Simulation summary

| crystal | symmetry | functional | remark | result |
|---|---|---|---|---|
| Ru3MnSc2Si4 | C222 | PBEsol | doubtful: it relaxed to a cell whose proportions differ from the given one's by over 8% | ΔH_mix relative to ScMn2Si2 (I4/mmm) and ScRu2Si2 (I4/mmm) 31.49 meV/atom; Poisson's ratio ν_H in the Hill approximation 0.328; v_L (polycrystal) 6.413 km/s; polycrystalline shear wave velocity 3.241 km/s; Debye temperature Θ_D from the average sound velocity 436.4 K |
| RuMnScSi2 | I-4m2 | LDA | doubtful: it includes the strain energy of another functional's geometry | ΔH_mix relative to ScMn2Si2 (I4/mmm) and ScRu2Si2 (I4/mmm) 27.22 meV/atom |